[AMSET without the carriers' screening of phonons (r2SCAN's bands fitted to HSE06's, with spin-orbit coupling)] ZnNa2Se2 (space group Ibam): Fröhlich scattering fraction for holes in the impurity-free crystal at 600 K = 98 %, AMSET peak σS² along the most favorable axis divided by σS² along the least favorable axis at equal p-type doping and 600 K = 1.3, (S²σ)_max for hole doping along the highest-PF axis (AMSET, T = 600 K) = 3.5 μW/(cm K²), hole conductivity σp from AMSET (10¹⁹ holes/cm³, 600 K) = 3 S/cm, AMSET-calculated mobility at 600 K for a hole concentration of 10¹⁹ cm⁻³ = 2 cm2/V·s
[AMSET without the carriers' screening of phonons (r2SCAN's bands fitted to HSE06's, with spin-orbit coupling)] Ca3SnF2 (space group Cmcm): Fröhlich scattering fraction for holes in the impurity-free crystal at 600 K = 94 %, AMSET peak σS² along the most favorable axis divided by σS² along the least favorable axis at equal p-type doping and 600 K = 13.7, (S²σ)_max for hole doping along the highest-PF axis (AMSET, T = 600 K) = 8.5 μW/(cm K²), hole conductivity σp from AMSET (10¹⁹ holes/cm³, 600 K) = 4 S/cm, AMSET-calculated mobility at 600 K for a hole concentration of 10¹⁹ cm⁻³ = 2 cm2/V·s
[AMSET without the carriers' screening of phonons (r2SCAN's bands fitted to HSE06's, with spin-orbit coupling)] CuMg2GaSe4 (space group I-42m): Fröhlich scattering fraction for holes in the impurity-free crystal at 600 K = 96 %, AMSET peak σS² along the most favorable axis divided by σS² along the least favorable axis at equal p-type doping and 600 K = 1.3, (S²σ)_max for hole doping along the highest-PF axis (AMSET, T = 600 K) = 9.1 μW/(cm K²), hole conductivity σp from AMSET (10¹⁹ holes/cm³, 600 K) = 9 S/cm, AMSET-calculated mobility at 600 K for a hole concentration of 10¹⁹ cm⁻³ = 5 cm2/V·s
[AMSET without the carriers' screening of phonons (r2SCAN's bands fitted to HSE06's, with spin-orbit coupling)] Ga2Bi4S9 (space group P-3c1): Fröhlich scattering fraction for holes in the impurity-free crystal at 600 K = 99 %, AMSET peak σS² along the most favorable axis divided by σS² along the least favorable axis at equal p-type doping and 600 K = 1.8, (S²σ)_max for hole doping along the highest-PF axis (AMSET, T = 600 K) = 4.1 μW/(cm K²), hole conductivity σp from AMSET (10¹⁹ holes/cm³, 600 K) = 18 S/cm, AMSET-calculated mobility at 600 K for a hole concentration of 10¹⁹ cm⁻³ = 11 cm2/V·s
[AMSET without the carriers' screening of phonons (r2SCAN's bands fitted to HSE06's, with spin-orbit coupling)] uklonskovite (NaMg(SO4)F·2H2O): Fröhlich scattering fraction for holes in the impurity-free crystal at 600 K = 88 %, AMSET peak σS² along the most favorable axis divided by σS² along the least favorable axis at equal p-type doping and 600 K = 24.2, (S²σ)_max for hole doping along the highest-PF axis (AMSET, T = 600 K) = 0.6 μW/(cm K²), hole conductivity σp from AMSET (10¹⁹ holes/cm³, 600 K) = 0.00 S/cm, AMSET-calculated mobility at 600 K for a hole concentration of 10¹⁹ cm⁻³ = 0.0 cm2/V·s
[AMSET without the carriers' screening of phonons (r2SCAN's bands fitted to HSE06's, with spin-orbit coupling)] InCuSiS4 (space group I-4): Fröhlich scattering fraction for holes in the impurity-free crystal at 600 K = 94 %, AMSET peak σS² along the most favorable axis divided by σS² along the least favorable axis at equal p-type doping and 600 K = 1.4, (S²σ)_max for hole doping along the highest-PF axis (AMSET, T = 600 K) = 10.1 μW/(cm K²), hole conductivity σp from AMSET (10¹⁹ holes/cm³, 600 K) = 4 S/cm, AMSET-calculated mobility at 600 K for a hole concentration of 10¹⁹ cm⁻³ = 3 cm2/V·s
[AMSET without the carriers' screening of phonons (r2SCAN's bands fitted to HSE06's, with spin-orbit coupling)] SnSr4N4 (space group P-1): Fröhlich scattering fraction for holes in the impurity-free crystal at 600 K = 97 %, AMSET peak σS² along the most favorable axis divided by σS² along the least favorable axis at equal p-type doping and 600 K = 2.0, (S²σ)_max for hole doping along the highest-PF axis (AMSET, T = 600 K) = 3.9 μW/(cm K²), hole conductivity σp from AMSET (10¹⁹ holes/cm³, 600 K) = 2 S/cm, AMSET-calculated mobility at 600 K for a hole concentration of 10¹⁹ cm⁻³ = 1 cm2/V·s
[AMSET without the carriers' screening of phonons (r2SCAN's bands fitted to HSE06's, with spin-orbit coupling)] Cu2SiTe3 (space group Cc), temperature: 600, bands: hse06, carriers: holes, doping: 19: Fröhlich scattering fraction for holes in the impurity-free crystal at 600 K = 79 %, inverse hole lifetime due to polar phonons in the impurity-free crystal at 600 K = 12.6 per ps, hole conductivity σp from AMSET (10¹⁹ holes/cm³, 600 K) = 259 S/cm, AMSET thermopower at 600 K for 10¹⁹ cm⁻³ hole doping = 304 μV K⁻¹
[AMSET without the carriers' screening of phonons (r2SCAN's bands fitted to HSE06's, with spin-orbit coupling)] Zn4TeS3 (space group Pmn21): Fröhlich scattering fraction for holes in the impurity-free crystal at 600 K = 95 %, AMSET peak σS² along the most favorable axis divided by σS² along the least favorable axis at equal p-type doping and 600 K = 2.0, (S²σ)_max for hole doping along the highest-PF axis (AMSET, T = 600 K) = 8.2 μW/(cm K²), hole conductivity σp from AMSET (10¹⁹ holes/cm³, 600 K) = 13 S/cm, AMSET-calculated mobility at 600 K for a hole concentration of 10¹⁹ cm⁻³ = 8 cm2/V·s